Calculated properties

Task: estimate the DD-r²SCAN result for C on Ge's site next to S on Ge's site in diamond-cubic Ge (space group Fd-3m) (net spin 1 μB at charge +1 and 0 μB at charge 0) (remark: from an extrapolated curve; such barriers missed their lab check, and real ones can be far lower).
Answer: classical capture barrier from the configuration-coordinate curves (hole capture at charge 0) 0.07 eV

Q: What does DFT-r2SCAN give for a vacancy–calcium defect pair (V_{O}–Ca_{Ga}) in β-gallium(III) oxide (space group C2/m) (with the Ga site 6-coordinated by O (⟨d⟩ = 2.00 Å) and the O site 3-coordinated by Ga (⟨d⟩ = 1.87 Å), net spin moment 1 μ_B at q = 0, 0 μ_B at q = -1, q = 0 metastable) (remark: one charge is never the lowest (negative U); such barriers missed their lab check, and real ones can be far lower)?
A: The classical capture barrier from the configuration-coordinate curves (electron capture at charge 0) is 0.01 eV and the Marcus capture barrier (electron capture at charge 0) is 0.03 eV.

Q: What does DFT-HSE06 give for Co on In's site in bixbyite In2O3 (space group Ia-3) (on the In site with 6 O neighbours at a mean 2.18 Å, net spin 3 μB at charge +1 and 4 μB at charge 0, in a metastable form at charge +1) (remark: the host also self-traps holes; such barriers missed their lab check, and real ones can be far lower)?
A: The classical capture barrier from the configuration-coordinate curves (hole capture at charge 0) is 0.01 eV and the Marcus capture barrier (hole capture at charge 0) is 0.03 eV.

Q: What does DFT-HSE06 give for Cu on Ti's site in rutile TiO2 (space group P42/mnm) (net spin 4 μB at charge +1 and 3 μB at charge 0) (remark: the same atoms are lower as another defect; depends on the cell's size; from an extrapolated curve; such barriers missed their lab check, and real ones can be far lower)?
A: The classical capture barrier from the configuration-coordinate curves (electron capture at charge +1) is 1.06 eV and the Marcus capture barrier (electron capture at charge +1) is 0.74 eV.

Task: estimate the DFT-HSE06 result for beryllium at the zirconium position in monoclinic zirconium dioxide (space group P21/c) (spin state with total moment 0 μB for defect charge 0 and 1 μB for defect charge -1, metastable form of the defect at charge 0) (remark: it has rearranged away from the named sites; the same atoms are lower as another defect; one charge is never the lowest (negative U); from an extrapolated curve; such barriers missed their lab check, and real ones can be far lower).
Answer: classical capture barrier from the configuration-coordinate curves (electron capture at charge 0) 0.01 eV and Marcus capture barrier (electron capture at charge 0) 0.01 eV

Task: estimate the DFT-r2SCAN result for a vacancy–nitrogen defect pair (V_{Si}–N_{C}) in 4H-silicon carbide (space group P63mc) (hk configuration, C(h) and Si(k) sites, total magnetic moment 2 μ_B for q = -1 and 1 μ_B for q = -2) (remark: from an extrapolated curve; such barriers missed their lab check, and real ones can be far lower).
Answer: classical capture barrier from the configuration-coordinate curves (electron capture at charge -1) 0.17 eV

Task: estimate the DFT-r2SCAN result for a carbon–arsenic defect pair (C_{O}–As_{Si}) in α-quartz silicon dioxide (space group P3221) (total spin moment of 1 μB in the +2 charge state and 0 μB in the +1 charge state) (remark: it has rearranged away from the named sites; the same atoms are lower as another defect; such barriers missed their lab check, and real ones can be far lower).
Answer: classical capture barrier from the configuration-coordinate curves (hole capture at charge +1) 0.16 eV and Marcus capture barrier (hole capture at charge +1) 0.17 eV

Task: estimate the HISS result for an oxygen divacancy (V_{O}–V_{O}) in ordered Hf0.5Zr0.5O2 (space group Pc) (first O site with 2 Hf and 1 Zr neighbours (average 2.11 Å), second O site with 2 Hf and 2 Zr neighbours (average 2.19 Å), total moment 1 μB in the +3 charge state and 0 μB in the +2 state, +3 state in a metastable structure) (remark: one charge is never the lowest (negative U); the pair isn't bound at some charges; the host also self-traps holes; such barriers missed their lab check, and real ones can be far lower).
Answer: classical capture barrier from the configuration-coordinate curves (hole capture at charge +2) 2.49 eV and Marcus capture barrier (hole capture at charge +2) 2.33 eV

Task: estimate the DD-r²SCAN result for a sulfur–bismuth defect pair (S_{Si}–Bi_{Si}) in diamond cubic silicon (total spin moment of 0 μB in the +1 charge state and 1 μB in the 0 charge state) (remark: it has rearranged away from the named sites; from an extrapolated curve; such barriers missed their lab check, and real ones can be far lower).
Answer: classical capture barrier from the configuration-coordinate curves (electron capture at charge +1) 0.15 eV

Task: estimate the HISS result for Al on Ga's site next to Li on Ga's site in wurtzite GaN (space group P63mc) (net spin 1 μB at charge -1 and 0 μB at charge -2) (remark: such barriers missed their lab check, and real ones can be far lower).
Answer: classical capture barrier from the configuration-coordinate curves (electron capture at charge -1) 0.70 eV, Marcus capture barrier (electron capture at charge -1) 0.72 eV and Marcus capture barrier (hole capture at charge -2) 0.14 eV

Task: estimate the HISS result for lanthanum at the calcium position in CaF2 (calcium fluoride) (space group Fm-3m) (spin state with total moment 1 μB for defect charge 0 and 0 μB for defect charge -1, metastable form of the defect at charge 0) (remark: a lower electronic state was found; such barriers missed their lab check, and real ones can be far lower).
Answer: classical capture barrier from the configuration-coordinate curves (electron capture at charge 0) 0.01 eV and Marcus capture barrier (electron capture at charge 0) 0.01 eV

Q: What does DFT-HSE06 give for chromium at the tin position in rutile stannic oxide (space group P42/mnm) (total spin moment of 2 μB in the +2 charge state and 1 μB in the +1 charge state) (remark: the spin is unsure; such barriers missed their lab check, and real ones can be far lower)?
A: The classical capture barrier from the configuration-coordinate curves (hole capture at charge +1) is 0.18 eV.